Calculated properties

| Crystal | Symmetry | Functional | Theoretical energy gap [eV] |
|---|---|---|---|
| monoclinic Hf₂ZrS₆ | C2/m, monoclinic | HSE06@PBE | 1.69 |